When gaseous V(SiH3)3 (name: tris(silyl)vanadium) is calculated with CCSD(T)//ωB97X-D3(BJ) (remark: not checked against measurements), the IE_v is 7.23 eV, the adiabatic IP (cation undergoes rearrangement) is 5.89 eV, the VEA is 1.18 eV, the EA_adiab is 2.53 eV and the anion vertical electron detachment energy (VEDE) is 3.30 eV.
When a Zn atom (bonded to 3 O and 1 H; to 4 O without the defect; 1.72 Å from the defect) at an O vacancy holding one H (charge -1; as H on metal; the missing O was bonded to 1 In, 1 Ga and 1 Zn; nearest metals In at 1.7 Å, In at 2.0 Å, In at 2.3 Å, Zn at 2.3 Å and Zn at 3.7 Å) in amorphous In-Ga-Zn oxide (In:Ga:Zn = 5:1:6) is calculated with r2SCAN meta-GGA (remark: such values missed their lab check; a learned potential made the glass; the structure isn't a minimum in HSE06; metals trap two of the electrons, and in HSE06 such forms are almost never as stable as charge +1), the ⁶⁷Zn quadrupolar coupling constant C_Q is 33.5 MHz and the quadrupole asymmetry parameter η is 0.24.
When a C atom (in C6H15HfN2; bonded to H, N, C and Hf) of the adsorbed product of the step O-Hf(NEtMe)3* → O-Hf(NEtMe)(NMeCHMe)* + HNEtMe (earlier: Hf(NEtMe)4 binds at O-H and loses NEtMe as HNEtMe) on α-cristobalite SiO2(101) with 4.9 Q³ silanols/nm² (areal coverage of 0.61 per square nanometer) is calculated with r2SCAN ΔSCF on r2SCAN+rVV10 geometries (remark: its lab check passed, but had no case like this; the product may have lower forms), the binding energy E_b of the carbon 1s level with respect to the vacuum level of the surface without adsorbates (calibrated to one measured line) is 288.84 eV.
When interstitial H at the 30° Shockley partial in Si in Fd-3m (Burgers vector 1/6⟨112⟩, line along ⟨110⟩, glide plane (111), core structure: glide set, with its core atoms paired along the line, one defect per 15.4 Å of line) is calculated with r2SCAN meta-GGA, the distance between H and its closest neighboring atom at the core, charge +1 is 1.67 Å, the Loewdin partial charge of the hydrogen atom at the dislocation core, for overall defect charge +1 is -0.10 e, the distance from the dislocation core center to the most stable site, q = +1 is 0.8 Å and the Voronoi excess volume, before segregation, of its most favourable core site at charge +1 is 0.3 %.